Computed values

When HfZrMoN3 (No. 186) is calculated with DFT-r2SCAN, the density of states within about 0.4 eV of the Fermi energy is 0.463 states/eV per atom.
When GeTe2 (P21/c) (at 3 GPa) is calculated with r²SCAN+D3(BJ), the density of states within about 0.4 eV of the Fermi energy is 0.213 states/eV per atom.